First-principles data

1. Ru(0001)-p(2×2)-O (θ = 1/4, hcp sites), Co atom (in C12H9Co2O6; bonded to 5 C, and to 2 Ru of the surface) of reacted dicobalt hexacarbonyl tert-butylacetylene (split into C12H9Co2O6 (on O and Ru) and H (on Ru)), θ = 0.57 nm⁻²: RPBE ΔSCF on r2SCAN+rVV10 geometries (remark: its lab check passed, but had no case like this; its calibration, in a metal, may not carry over; other products may be lower; less sure for a transition metal in a compound) Co 2p3/2 binding energy (referenced to the Fermi level, calibrated to one measured line) 779.34 eV
2. amorphous oxide with a metal composition of In:Ga:Zn = 1:2:1, O atom (bonded to 1 Ga and 2 Zn; 2.68 Å from the defect) at an O vacancy holding one H (charge -1; as H on metal; the missing O was bonded to 1 In and 2 Ga; nearest metals Ga at 1.9 Å, Ga at 1.9 Å, Zn at 3.0 Å, Ga at 3.1 Å and Ga at 3.2 Å): r2SCAN (remark: such values missed their lab check; a learned potential made the glass; it may ionize in a larger cell; metals trap two of the electrons, and in HSE06 such forms are almost never as stable as charge +1; includes a lasting rearrangement of the glass) C_Q (e²qQ/h) of ¹⁷O 4.78 MHz, electric field gradient asymmetry parameter 0.29
3. zinc-blende Si0.5Ge0.5, (O_i + Sb_Si) complex, an ordered alloy, charge -1, Cs symmetry, local vibrational mode: the 3rd highest of 8, mostly of atoms other than the defect's O: PBEsol at r2SCAN's lattice harmonic wavenumber for a supercell of 64 lattice sites with single-k-point sampling 436 cm⁻¹
4. polar Pca2₁ phase of Hf0.5Zr0.5O2 with 12.5 cat.% Y and 6.25 cat.% W, zero stress, one Hf13Zr13Y4W2O64 SQS supercell, best unconstrained minimum-energy path found for switching 32 f.u.: r2SCAN (remark: not checked against measurements) activation barrier for ferroelectric switching 13.3 meV per formula unit